First-principles data

According to LDA, a Hᵢ× center in tetragonal ZrN [I4/mmm, No. 139] (32-atom supercell at -3% (001) epitaxial strain) has an average DOS within approximately ±0.4 eV of the Fermi level of 0.291 states/eV per atom.